We ran hybrid DFT (HSE06) on orthorhombic ordered PbS0.75Te0.25 (space group Amm2) and found that its calculated band gap Eg is 0.86 eV.